Simulation summary

When a C_O center in wurtzite zinc oxide (P6₃mc, hexagonal) (charge +1, spin 3/2, about C3v symmetry, nucleus: Zn with 4 O at 1.96 to 1.99 Å, 3.81 Å from the atom with the most spin, mean of 6 alike) is calculated with r2SCAN on HSE06 geometries (remark: this charge is never the stable one; the isotropic part lacks core polarization), the a_iso(⁶⁷Zn) is -0.94 MHz and the ⁶⁷Zn anisotropic hyperfine constant b (A∥ = a + 2b) is 0.06 MHz.
We ran PBEsol on HSE06 geometries on W_In–V_In in InGaZnO₄ (IGZO) (P2/m, monoclinic) (Ga and Zn ordered in rows, charge +2, spin 1, on the In site with 6 O at a mean 2.19 Å and the In site with 6 O at a mean 2.19 Å, about C2 symmetry, nucleus: Zn with 5 O at 1.95 to 2.18 Å, 2.04 Å from the atom with the most spin, mean of 2 alike) (remark: the isotropic part lacks core polarization) and found that its a_iso(⁶⁷Zn) is -13.4 MHz and its ⁶⁷Zn anisotropic hyperfine constant b (A∥ = a + 2b) is 3.52 MHz.